First-principles data

HISS run on HfSiO4 [I41/amd], Ge on Hf's site, net spin 1 μB at charge +1 and 0 μB at charge 0 (remark: such barriers missed their lab check, and real ones can be far lower) finished: classical thermal barrier for hole capture from the 1D configuration-coordinate model, starting charge state 0 = 0.01 eV, Marcus barrier for hole capture in charge state 0 = 0.02 eV
ωB97M-V/SMD//B3LYP-D4 run on aqueous cleavage of the Si-O bond of Si(CH3)2-O in the ring Si(CH3)2O(SiH2O) (a cluster model of a low-k organosilicate) by water, 3 additional explicit water molecules, pure water, associative mechanism (remark: this method missed its lab check) finished: electronic energy ΔE of the prereaction complex referenced to the free reactants = -18.6 kJ/mol, electronic energy of the first saddle point (Si–O bond formation) measured from the separated reactants = -14.2 kJ/mol, electronic energy of the intermediate (IM, adduct) relative to the separated-reactant asymptote = -23.9 kJ/mol, ΔE_elec of the Si–O bond-breaking transition state TS2 vs. separated reactants = 0.5 kJ/mol, ΔE_elec of the product complex vs. separated reactants = -126.3 kJ/mol
DFT-r2SCAN run on ordered Hf0.5Zr0.5O2 [Pc], Mg–H defect pair (Mg(Hf)–H(i)), M_tot = 1 μ_B at q = +2, M_tot = 0 μ_B at q = +1, metastable state at q = +1 (remark: one charge would lose its carrier to a band; such energies were too low in their lab check) finished: photon energy of vertical emission on electron capture at charge +2, if radiative = 3.45 eV
r²SCAN+rVV10 run on rutile TiO2 with 1 Ti replaced by Y and 1 O by Cl in a supercell of 16 formula units, lowest-energy configuration found, relaxed to zero stress, space group Cm, parent rutile axes with a ≤ b (remark: not checked against measurements; the rutile cell can't hold a distortion that may lower it; undoped rutile TiO2 comes out much too soft; includes local shifts around the defects) finished: site-averaged Ti polar displacement δa = 0.081 Å, mean Ti polar displacement along the b axis = 0.081 Å, mean Ti polar displacement ⟨uc⟩ = 0.011 Å
r²SCAN-D4/SMD//B3LYP-D4 run on Ge-N bond-breaking reaction in wet etching of an oxidized germanium nitride surface (modeled as the cluster GeF3-NHGe(OH)3) by aqueous OH⁻, 3 extra explicit H2O, [etchant] = 1 M, associative pathway (remark: this method missed its lab check; in ωB97M-V/SMD it lies below a neighboring minimum, so is no barrier from that side) finished: Gibbs energy ΔG at 25 °C of transition state 2 (2 hydrogen transfers) referenced to infinitely separated reactants = -62.3 kJ/mol, ΔG(TS3, Ge–O formation) vs. separated reactants at 25 °C = -87.5 kJ/mol
DFT-HSE06 run on ordered GeSe0.75S0.25 [P-1], Bi substitutional on S, alloy with ordered site occupancies finished: d_min(Bi–Ge), q = +1 = 2.78 Å, off-center distance of the Bi dopant, charge state +1 = 0.45 Å, d_min(Bi–Ge), q = 0 = 2.76 Å, off-center distance of the Bi dopant, charge state 0 = 0.17 Å, d_min(Bi–Ge), q = -1 = 2.75 Å, off-center distance of the Bi dopant, charge state -1 = 0.26 Å
optB88-vdW//rev-vdW-DF2 run on reaction Ni(CH2CHCH2)(Cp)* → Ni(Cp)* + CH2CHCH2* on Ni/Si-terminated NiSi(111) precovered with 1.9 (Cp) per nm², supercell area of 1.54 nm² (remark: the same calculation in rev-vdW-DF2 missed its lab check on clean surfaces' barriers; DFT didn't follow the whole path) finished: transition-state energy relative to the adsorbed reactant = 0.16 eV, transition-state energy relative to the gas-phase reactant = -2.00 eV
DFT-r2SCAN run on B diffusion along the Cu(111)/β-Si3N4(0001) coincidence interface, periodic interface cell with 9:1 surface cells, 0° between the lattices, Si3N4 strain -0.3% × -0.3% (remark: this method missed its lab check; an idealized interface; a path might leave an antisite behind) finished: Arrhenius activation energy for diffusion along [-101], including any point-defect formation term = 1.17 eV, Arrhenius activation energy for diffusion along [1-21], including any point-defect formation term = 1.17 eV, activation energy difference relative to bulk diffusion, along the easiest direction = 0.21 eV, Qgb,min − Q_bulk + E_seg = -0.80 eV
DD-r²SCAN run on monoclinic hafnium dioxide, Mg–W defect pair (Mg(Hf)–W(Hf)), most stable configuration of each charge state (remark: not checked against measurements) finished: Ω_rel at q = 0 = -6.5 Å3, slope of the defect formation energy versus biaxial strain in the (001) plane (tensile positive) for charge state 0 = 119 meV/%, formation energy change per unit tensile strain under [100] uniaxial stress, defect charge 0 = 31 meV/%
LAK on r²SCAN geometries run on Zn2SnO4 (P4122), with 25% of Sn replaced by Zr (3.1 × 10^21 cm^-3), periodic dopants in the neutral charge state, lattice vectors of the r2SCAN-relaxed undoped host, spin-orbit effects omitted (remark: not checked against measurements) finished: host-band free-carrier count per dopant = 0.00
LC-ωPBE-D3(BJ)/SMD//B3LYP-D4 run on Si–H bond oxidation by peracetic acid (PAA) in water for the Si(GeH3)(SiH3)2-H cluster model of SiGe, one-step oxidation pathway at c_etchant = 1 M, model with 3 additional explicit H₂O (remark: this method missed its lab check) finished: transition-state Gibbs free energy relative to separated reactants, Si-O and H-O formation, Si-H and O-O cleavage and H transfer at 25 °C = 162.6 kJ/mol
DFT-HSE06 run on IGZO (InGaZnO4) [P2/m], Re substitutional on Ga, Ga and Zn ordered in rows, charge +2, spin 1, about Cs symmetry, nucleus: In with 6 O at 2.13 to 2.25 Å, 3.69 Å from the atom with the most spin, mean of 2 alike (remark: the isotropic part lacks core polarization) finished: smallest-magnitude principal value of the ¹¹⁵In hyperfine tensor = 26.7 MHz, principal ¹¹⁵In hyperfine coupling constant of intermediate magnitude = 27.0 MHz, ¹¹⁵In hyperfine A-tensor eigenvalue with the largest absolute value = 33.0 MHz